| Formula | Case | Functional | Remark | Harm. freq. [cm-1] |
|---|---|---|---|---|
| hydroxylated (101) face of α-cristobalite SiO₂ with 4.9 OH nm⁻² present as single silanols | gain peak (mostly the antisymmetric deformation of CH3 bonded to C) in the infrared difference spectrum (after less before, reacting groups only, field normal to the surface, 20 cm-1 line width) of the step O-H* + Hf(MeCp)2Me(OMe) → O-Hf(MeCp)Me(OMe)* + MeCpH, 1.6 nm² cell | r²SCAN+rVV10 | such values missed their lab check in r2SCAN+rVV10; the product may have lower forms | 1474 |